First-principles data

- delta-AuSn [P6₃/mmc, #194], face: (1 0 1): RPBE (remark: on (10−11)) RPBE potential of zero charge U_PZC -0.44 V, areal double-layer capacitance Cdl from DFT-RPBE 16.3 μF/cm²
- TlSb15Br48 [Cm], (10-1) surface: r2SCAN+rVV10 γ_surf 0.16 J/m²
- orthorhombic MnCoSi [Pnma, #62]: DFT-r2SCAN minimum anti-site pair energy 1.38 eV
- monoclinic AsSe₂ [C2, #5]: DFT-r2SCAN reflectivity at 58.4 nm (TDDFT) 8.5 %, reflectivity at 30.4 nm (TDDFT) 0.21 %, TDDFT absorption depth at 58.4 nm 23.1 nm, TDDFT absorption depth at 30.4 nm 77.0 nm